Pca2₁ HfO$_{2}$ with 6.25% Ta on cation sites and 3.12% N on anion sites, 0 GPa, Hf$_{30}$Ta$_{2}$O$_{62}$N$_{2}$ quasirandom supercell, single configuration, single domain, 1-axis on the long axis, 3-axis on the polarization vector as defined from cubic fluorite; HSE06 (remark: not checked against measurements); piezoelectric constant d33: -1.3 pm/V; piezoelectric constant d31: -4.9 pm/V; piezoelectric constant d32: -1.6 pm/V; piezoelectric constant d15: -4.3 pm/V; piezoelectric constant d24: 6.0 pm/V; piezoelectric constant d33,f of a clamped film (along c): -3.06 pm/V
wurtzite AlN with In on 8.33% of the cation sites, with the dopants filling adjacent basal planes in turn, stress-free, Al44In4N48 cell, single domain; LDA (remark: the same calculation in r2SCAN+rVV10 missed its lab check); piezoelectric constant d33: 5.7 pm/V; piezoelectric constant d31: -2.5 pm/V; piezoelectric constant d15: -3.7 pm/V; piezoelectric constant d33,f of a clamped film (along c): 4.21 pm/V
polar Pca2₁ phase of HfO$_{2}$ with 6.25 cat.% Te, 0 GPa, Hf$_{30}$Te$_{2}$O$_{64}$ quasirandom supercell, single configuration, single domain, 1-axis on the long axis, 3-axis on the polarization vector as defined from cubic fluorite; LDA (remark: not checked against measurements); piezoelectric constant d33: -1.8 pm/V; piezoelectric constant d31: -2.1 pm/V; piezoelectric constant d32: -1.6 pm/V; piezoelectric constant d15: -2.1 pm/V; piezoelectric constant d24: 6.7 pm/V; piezoelectric constant d33,f of a clamped film (along c): -3.06 pm/V
Li and P co-doped wurtzite GaN (8.33% and 8.33% of cation sites, respectively), fully relaxed, single Ga$_{40}$Li$_{4}$P$_{4}$N$_{48}$ SQS, single domain; LDA (remark: the same calculation in r2SCAN+rVV10 missed its lab check; functionals disagree widely); piezoelectric constant d33: 2.5 pm/V; piezoelectric constant d33,f of a clamped film (along c): 1.62 pm/V
w-ZnO with Na at 4.17% of the metal sites and charge-balancing vacancies at 2.08% of the O sites, fully relaxed, single Zn$_{46}$Na$_{2}$O$_{47}$ SQS, single domain; r²SCAN+rVV10 (remark: this method missed its lab check); piezoelectric constant d33: 14.5 pm/V; piezoelectric constant d31: -7.0 pm/V; piezoelectric constant d15: -15.2 pm/V; piezoelectric constant d33,f of a clamped film (along c): 6.77 pm/V
polar orthorhombic (space group No. 29) Hf$_{0.5}$Zr$_{0.5}$O$_{2}$ co-substituted with Y (6.25% of cation sites) and Ga (6.25% of cation sites) plus compensating O-site vacancies (3.12% of O sites), 0 GPa, Hf$_{14}$Zr$_{14}$Y$_{2}$Ga$_{2}$O$_{62}$ quasirandom supercell, single configuration, single domain, 1-axis on the long axis, 3-axis on the polarization vector as defined from cubic fluorite; r²SCAN+rVV10 (remark: not checked against measurements); piezoelectric constant d33: -1.3 pm/V; piezoelectric constant d31: 0.5 pm/V; piezoelectric constant d32: -4.6 pm/V; piezoelectric constant d15: 0.2 pm/V; piezoelectric constant d24: 9.7 pm/V; piezoelectric constant d33,f of a clamped film (along c): -2.73 pm/V
wurtzite-type AlN with yttrium on 8.33% of the cation sites, segregated to every second (0001) plane, no applied stress or strain, Al$_{44}$Y$_{4}$N$_{48}$ cell, mono-domain; HSE06 (remark: the same calculation in r2SCAN+rVV10 missed its lab check); piezoelectric constant d33: 6.7 pm/V; piezoelectric constant d31: -2.8 pm/V; piezoelectric constant d15: -3.4 pm/V; piezoelectric constant d33,f of a clamped film (along c): 4.83 pm/V
wurtzite AlN with B on 8.33% of the cation sites, with the dopants filling adjacent basal planes in turn, stress-free, Al44B4N48 cell, single domain; r²SCAN+rVV10 (remark: this method missed its lab check); piezoelectric constant d33: 4.9 pm/V; piezoelectric constant d31: -2.0 pm/V; piezoelectric constant d15: -1.9 pm/V; piezoelectric constant d33,f of a clamped film (along c): 3.81 pm/V
polar Pca2₁ Hf$_{0.5}$Zr$_{0.5}$O$_{2}$ with cation-site fractions of 12.5% Lu and 12.5% Nb, 0 GPa, Hf$_{12}$Zr$_{12}$Lu$_{4}$Nb$_{4}$O$_{64}$ quasirandom supercell, single configuration, single domain, 1-axis on the long axis, 3-axis on the polarization vector as defined from cubic fluorite; LDA (remark: not checked against measurements); piezoelectric constant d33: -3.0 pm/V; piezoelectric constant d31: -1.9 pm/V; piezoelectric constant d32: -2.2 pm/V; piezoelectric constant d15: -2.3 pm/V; piezoelectric constant d24: 9.1 pm/V; piezoelectric constant d33,f of a clamped film (along c): -4.44 pm/V
wurtzite-structure AlN with 4.17% of its cation sites occupied by B, fully relaxed, single Al$_{46}$B$_{2}$N$_{48}$ SQS, single domain; PBEsol (remark: the same calculation in r2SCAN+rVV10 missed its lab check); piezoelectric constant d33: 5.7 pm/V; piezoelectric constant d31: -2.4 pm/V; piezoelectric constant d15: -2.8 pm/V; piezoelectric constant d33,f of a clamped film (along c): 4.30 pm/V
Sr-doped polar orthorhombic HfO$_{2}$ (Pca2₁) with Sr on 6.25% of cation sites and charge-compensating vacancies on 3.12% of O sites, 0 GPa, Hf$_{30}$Sr$_{2}$O$_{62}$ quasirandom supercell, single configuration, single domain, 1-axis on the long axis, 3-axis on the polarization vector as defined from cubic fluorite; PBEsol (remark: not checked against measurements); piezoelectric constant d33: -2.1 pm/V; piezoelectric constant d31: -1.8 pm/V; piezoelectric constant d32: -3.1 pm/V; piezoelectric constant d15: -3.6 pm/V; piezoelectric constant d24: 5.8 pm/V; piezoelectric constant d33,f of a clamped film (along c): -3.75 pm/V
Na and Y co-doped wurtzite ZnO (8.33% and 8.33% of cation sites, respectively), fully relaxed, single Zn$_{40}$Na$_{4}$Y$_{4}$O$_{48}$ SQS, single domain; PBEsol (remark: the same calculation in r2SCAN+rVV10 missed its lab check); piezoelectric constant d33: 22.0 pm/V; piezoelectric constant d31: -10.0 pm/V; piezoelectric constant d15: -15.4 pm/V; piezoelectric constant d33,f of a clamped film (along c): 9.69 pm/V
Mg and Zr co-doped wurtzite GaN (4.17% and 4.17% of cation sites, respectively), fully relaxed, single Ga$_{44}$Mg$_{2}$Zr$_{2}$N$_{48}$ SQS, single domain; HSE06 (remark: the same calculation in r2SCAN+rVV10 missed its lab check); piezoelectric constant d33: 3.6 pm/V; piezoelectric constant d31: -1.7 pm/V; piezoelectric constant d15: -3.1 pm/V; piezoelectric constant d33,f of a clamped film (along c): 2.62 pm/V
Mn-doped polar orthorhombic HfO$_{2}$ (Pca2₁) with Mn on 9.38% of cation sites and charge-compensating vacancies on 4.69% of O sites, 0 GPa, Hf$_{29}$Mn$_{3}$O$_{61}$ quasirandom supercell, single configuration, single domain, 1-axis on the long axis, 3-axis on the polarization vector as defined from cubic fluorite; HSE06 (remark: not checked against measurements; the polar phase is strongly distorted; uncertain, as one strain is very soft); piezoelectric constant d33: 2.2 pm/V; piezoelectric constant d31: 2.7 pm/V; piezoelectric constant d32: -2.7 pm/V; piezoelectric constant d15: -9.5 pm/V; piezoelectric constant d24: 11.7 pm/V
anion-substituted WZ Al$_{0.75}$Sc$_{0.25}$N ([As] = 4.17% of anions), fully relaxed, single Al$_{36}$Sc$_{12}$N$_{46}$As$_{2}$ SQS, single domain; r²SCAN+rVV10 (remark: this method missed its lab check); piezoelectric constant d33: 11.1 pm/V; piezoelectric constant d31: -4.2 pm/V; piezoelectric constant d15: -2.6 pm/V; piezoelectric constant d33,f of a clamped film (along c): 7.42 pm/V
polar orthorhombic (Pca21) HfO2 with Al on 6.25% of the cation sites, compensating vacancies on 1.56% of the O sites and uncompensated vacancies on 1.56% of the O sites, stress-free, one quasi-random Hf30Al2O62 cell, single domain, axis 1 the long one and 3 along the polarization as counted from fluorite; PBEsol (remark: not checked against measurements); piezoelectric constant d33: -2.3 pm/V; piezoelectric constant d31: -4.2 pm/V; piezoelectric constant d32: -1.2 pm/V; piezoelectric constant d15: -6.2 pm/V; piezoelectric constant d24: 10.5 pm/V; piezoelectric constant d33,f of a clamped film (along c): -3.80 pm/V
Be and Si co-doped wurtzite GaN (25% and 25% of cation sites, respectively), fully relaxed, single Ga$_{24}$Be$_{12}$Si$_{12}$N$_{48}$ SQS, single domain; LDA (remark: the same calculation in r2SCAN+rVV10 missed its lab check); piezoelectric constant d33: 2.0 pm/V; piezoelectric constant d31: -1.0 pm/V; piezoelectric constant d15: -1.8 pm/V; piezoelectric constant d33,f of a clamped film (along c): 1.56 pm/V
HfO$_{2}$ in the polar orthorhombic Pca2_1 structure doped with Sn at 6.25% of cation sites and containing uncompensated O vacancies at 3.12% of O sites, 0 GPa, Hf$_{30}$Sn$_{2}$O$_{62}$ quasirandom supercell, single configuration, single domain, 1-axis on the long axis, 3-axis on the polarization vector as defined from cubic fluorite; r2SCAN (remark: not checked against measurements); piezoelectric constant d33: -1.0 pm/V; piezoelectric constant d31: -4.7 pm/V; piezoelectric constant d32: -2.6 pm/V; piezoelectric constant d15: -4.8 pm/V; piezoelectric constant d24: 6.2 pm/V; piezoelectric constant d33,f of a clamped film (along c): -3.06 pm/V
Mo-doped polar orthorhombic (Pca2_1) HfO$_{2}$ with Mo on 12.5% of the cation sites and compensating vacancies on 6.25% of the cation sites, 0 GPa, Hf$_{26}$Mo$_{4}$O$_{64}$ quasirandom supercell, single configuration, single domain, 1-axis on the long axis, 3-axis on the polarization vector as defined from cubic fluorite; HSE06 (remark: not checked against measurements; uncertain, as one strain is very soft; functionals disagree widely); piezoelectric constant d33: -1.0 pm/V
Pca2₁ Hf$_{0.5}$Zr$_{0.5}$O$_{2}$ with 3.12% Y on cation sites and 1.56% H on anion sites, 0 GPa, Zr$_{16}$Hf$_{15}$YO$_{63}$H quasirandom supercell, single configuration, single domain, 1-axis on the long axis, 3-axis on the polarization vector as defined from cubic fluorite; HSE06 (remark: not checked against measurements); piezoelectric constant d33: -1.6 pm/V; piezoelectric constant d31: -3.8 pm/V; piezoelectric constant d32: -2.0 pm/V; piezoelectric constant d15: -3.4 pm/V; piezoelectric constant d24: 6.2 pm/V; piezoelectric constant d33,f of a clamped film (along c): -3.22 pm/V
anion-doped polar o-HfO$_{2}$ with 6.25% of the anion sites occupied by N and 3.12% of the O sites vacant as charge compensation, fully relaxed Hf$_{32}$O$_{58}$N$_{4}$ supercell, single-domain, x_1 along the long axis and x_3 along P, with P referenced to fluorite; LDA (remark: not checked against measurements); piezoelectric constant d33: -0.4 pm/V; piezoelectric constant d31: 2.5 pm/V; piezoelectric constant d32: -2.6 pm/V; piezoelectric constant d15: 0.2 pm/V; piezoelectric constant d24: 14.9 pm/V; piezoelectric constant d33,f of a clamped film (along c): -0.54 pm/V
Sr-doped polar orthorhombic Hf$_{0.5}$Zr$_{0.5}$O$_{2}$ (Pca2₁) with Sr on 6.25% of cation sites and charge-compensating vacancies on 3.12% of O sites, 0 GPa, Hf$_{15}$Zr$_{15}$Sr$_{2}$O$_{62}$ quasirandom supercell, single configuration, single domain, 1-axis on the long axis, 3-axis on the polarization vector as defined from cubic fluorite; r²SCAN+rVV10 (remark: not checked against measurements); piezoelectric constant d33: -2.6 pm/V; piezoelectric constant d31: -1.0 pm/V; piezoelectric constant d32: -4.1 pm/V; piezoelectric constant d15: -3.6 pm/V; piezoelectric constant d24: 6.0 pm/V; piezoelectric constant d33,f of a clamped film (along c): -4.26 pm/V
polar Pca2₁ phase of ZrO$_{2}$ with 6.25 cat.% C, 0 GPa, Zr$_{30}$C$_{2}$O$_{64}$ quasirandom supercell, single configuration, single domain, 1-axis on the long axis, 3-axis on the polarization vector as defined from cubic fluorite; r2SCAN (remark: not checked against measurements); piezoelectric constant d33: -0.2 pm/V; piezoelectric constant d31: -3.9 pm/V; piezoelectric constant d32: -2.6 pm/V; piezoelectric constant d15: -3.6 pm/V; piezoelectric constant d24: 7.6 pm/V; piezoelectric constant d33,f of a clamped film (along c): -2.10 pm/V
polar orthorhombic (space group No. 29) HfO$_{2}$ co-substituted with Gd (6.25% of cation sites) and Sc (6.25% of cation sites) plus compensating O-site vacancies (3.12% of O sites), 0 GPa, Hf$_{28}$Gd$_{2}$Sc$_{2}$O$_{62}$ quasirandom supercell, single configuration, single domain, 1-axis on the long axis, 3-axis on the polarization vector as defined from cubic fluorite; r2SCAN (remark: not checked against measurements); piezoelectric constant d33: -1.4 pm/V; piezoelectric constant d31: -2.2 pm/V; piezoelectric constant d32: -2.1 pm/V; piezoelectric constant d15: -1.7 pm/V; piezoelectric constant d24: 6.9 pm/V; piezoelectric constant d33,f of a clamped film (along c): -2.68 pm/V